1. CBr3F [Pnma]: PBEsol+D3(BJ) ΔE_f -0.61 eV per atom